| Formula | Symmetry | Case | Method | Result |
|---|---|---|---|---|
| S2 W1 | No. 194 | ε = +4.5% along [1-100], all other strain components zero | PBE+D3(BJ) | E(ε) − E(0) 24.91 meV per atom; uniaxial stress (tension positive) 9.851 GPa |
| ordered PtGe<sub>0.375</sub>Si<sub>0.625</sub> | No. 6 | (001) plane strained biaxially by -1% | SevenNet-l3i5 (machine-learned potential) | E(ε) − E(0) 1.205 meV per atom; average in-plane stress (σ<sub>xx</sub> + σ<sub>yy</sub>)/2 (tensile > 0) -1.209 GPa |